Calculated properties

r2SCAN+rVV10 gives a free-standing (101) film of 8 cation layers cut from polar orthorhombic (Pca21) ZrO2 (polar axis c, with 3 HF taken up on each face per 37 Å² cell) (remark: not checked against measurements; it may have no barrier to the lower form; only metastable) a (d_7,8 − d_bulk)/d_bulk for cation planes numbered from the +P face of -0.9 %.